Calculated properties

## trigonal Al3P2As (P3m1, #156), neutral Al-on-P antisite (site 1 of 2), relative to the pure elements, supercell of 24 atoms
SevenNet-l3i5 (machine-learned potential) results
defect formation energy: 3.35 eV

## triclinic SrMg9Pd3 intermetallic (P-1, #2), neutral Pd vacancy (next to 8 Mg and 2 Pd), relative to the pure elements, supercell of 26 atoms
DFT-PBEsol results
defect formation energy: 2.43 eV